compound & symmetry & functional & remark & ΔE$_{mix}$ vs. P4/mmm CrCoPt$_{2}$ and P4/mmm CrCoNi$_{2}$ [meV/atom] & Hill-averaged Poisson ratio & longitudinal acoustic velocity (polycrystalline average) [km/s] & S-wave velocity of the polycrystalline material [km/s] & Θ$_{D}$ (elastic) [K] \\
\hline
Co$_{2}$Cr$_{2}$Ni$_{3}$Pt & Fmmm & DFT-PBEsol & doubtful & 16.28 & 0.250 & 6.106 & 3.523 & 518.9 \\